In$_{4}$PAsSb$_{2}$ (space group R3m, no. 160), (0001) plane strained biaxially by +1%
functional: SevenNet-0 (machine-learned potential)
ΔE vs. the undeformed cell: 1.125 meV/atom
mean in-plane normal stress in the tension-positive convention: 0.569 GPa

ordered In$_{0.5}$Al$_{0.5}$N (space group P3m1, no. 156), (0001) plane strained biaxially by -1%
functional: revPBE
ΔE vs. the undeformed cell: 2.429 meV/atom
mean in-plane normal stress in the tension-positive convention: -2.886 GPa

InAs, +2% axial strain in the [111] direction
functional: DFT-PBE
ΔE vs. the undeformed cell: 2.953 meV/atom
σ (uniaxial, tension positive): 1.600 GPa

RhCo (space group P-6m2, no. 187), (0001) plane strained biaxially by +3%
functional: PET-OMat-S (machine-learned potential)
ΔE vs. the undeformed cell: 23.02 meV/atom
mean in-plane normal stress in the tension-positive convention: 9.163 GPa

LuVHg (space group Fmm2), -1% biaxial strain in the (010) plane
functional: MACE-MPA-0 (machine-learned potential)
ΔE vs. the undeformed cell: 1.775 meV/atom
mean in-plane normal stress in the tension-positive convention: -1.392 GPa

BaMnPAs (space group I4/mmm, no. 139), (110) plane strained biaxially by -1.6%
functional: DFT-PBEsol
remark: doubtful
ΔE vs. the undeformed cell: 5.574 meV/atom

ZnSnPAs (space group Pmm2), +1% uniaxial strain along [010], other dimensions held
functional: rev-vdW-DF2
ΔE vs. the undeformed cell: 0.911 meV/atom
σ (uniaxial, tension positive): 1.105 GPa

Sb2Te3 (space group R-3m), +2% biaxial strain in the (0001) plane
functional: PET-OMat-S+D3(BJ) (machine-learned potential)
ΔE vs. the undeformed cell: 2.379 meV/atom
mean in-plane normal stress in the tension-positive convention: 0.533 GPa

Ag (space group R-3m, no. 166), -1.5% axial strain in the [1-100] direction
functional: DFT-PBEsol
remark: doubtful
ΔE vs. the undeformed cell: 1.523 meV/atom

alpha-MoSi$_{2}$, -2.4% axial strain in the [001] direction
functional: PET-MAD-S 1.6 (machine-learned potential)
ΔE vs. the undeformed cell: 13.27 meV/atom
σ (uniaxial, tension positive): -13.91 GPa

ordered W$_{0.75}$Mo$_{0.25}$S$_{2}$ (space group Imm2, no. 44), strained +4.5% in shear between [001] and [010]
functional: PBE+D3(BJ)
ΔE vs. the undeformed cell: 2.199 meV/atom
shearing stress: 0.821 GPa

alpha-Si$_{3}$N$_{4}$ (space group P31c, no. 159), biaxially strained by -2.25% in the (0001) plane, cell otherwise fixed
functional: GFN1-xTB (tight binding)
ΔE vs. the undeformed cell: 16.22 meV/atom
mean in-plane normal stress in the tension-positive convention: -10.50 GPa